Calculated properties

## Ba2PaBi3 in C2/m, monoclinic, element: N
the filling of voids (a learned potential's choice of filling) results
nitrogen uptake in atoms per formula unit: 1

## MgCo in Fd-3m, cubic
the filling of voids (a learned potential's choice of filling) results
nitrogen uptake in atoms per formula unit: 0.33